| Compound | Space group | Case | Theory | Remark | Result |
|---|---|---|---|---|---|
| Ru3Co3Ge2Si4 | Amm2 | neutral Co-on-Si antisite (next to 4 Co, 2 Ge, 4 Ru and 4 Si), 36-atom cell, from the pure elements | DFT-PBEsol | - | formation energy 0.64 eV |
| ordered Sn0.5Si2.5Ge2C | P1, no. 1 | neutral tin-on-silicon antisite (Sn_Si) (site 5 of 5), 24-atom supercell, referenced to the pure elements | DFT-r2SCAN | - | formation energy 0.91 eV |
| Fe8Co7Ni | I4/mmm, no. 139 | - | HISS | - | mean density of states in a window of roughly ±0.4 eV centred on E_F 0.186 states/eV per atom; spin polarization around the Fermi energy 6.75 %; largest atomic spin magnetic moment 3.484 μ_B |
| ScZrZn2 | Cmcm, no. 63 | - | BEEF-vdW | - | mean density of states in a window of roughly ±0.2 eV centred on E_F 0.866 states/eV per atom |
| LaPt2Zn2 | I4/mmm, no. 139 | - | DFT-HSE06 | doubtful: it includes the strain energy of another functional's geometry | enthalpy of formation -0.92 eV per atom |
| Pd9Ag2Sn | P4/mmm, no. 123 | neutral interstitial helium atom (He_i), 24 atoms per supercell | PBEsol+DMFT | - | maximum dynamically screened moment of a d shell in the paramagnetic state 0.079 μ_B; maximum instantaneous local moment of a d shell 0.673 μ_B |
| KGa | Pnma, no. 62 | neutral interstitial helium atom (He_i), 32-site supercell, μ_Ga at the Ga-rich limit | DFT-PBEsol | - | formation energy 0.29 eV |
| Sr4RuMnO8 | Cmmm, no. 65 | substitutional nitrogen on the oxygen site (N_O) (next to 1 Mn), on 1 of 16 sublattice sites | DFT-HSE06 | not the ground state; doubtful: it includes the strain energy of another functional's geometry | substitution energy E_sub 4.76 eV |
| Mg2Tl | P31m, no. 157 | - | r2SCAN+SOC | - | mean density of states in a window of roughly ±0.4 eV centred on E_F 0.325 states/eV per atom |
| Ti6V2FePt3N3 | C2/m | - | PBEsol+DMFT | - | maximum dynamically screened moment of a d shell in the paramagnetic state 0.997 μ_B; maximum instantaneous local moment of a d shell 2.064 μ_B; quasi-particle mass in units of the bare band mass 1.728 |
| Ta6WMo5 | Immm, no. 71 | substitutional scandium on the tantalum site (Sc_Ta) (next to 7 Mo and 1 W), 8.33% Sc doping | DFT-r2SCAN | - | lattice parameter a 4.559 Å; b 6.447 Å; c-axis lattice parameter 13.69 Å; average bond length at the dopant site (8 nearest neighbors) 2.835 Å; atomic volume change ΔΩ/Ω_0 0.652 % |
| ZrCoSi | P4/nmm | - | DFT-HSE06 | - | calculated E_g 0.00 eV |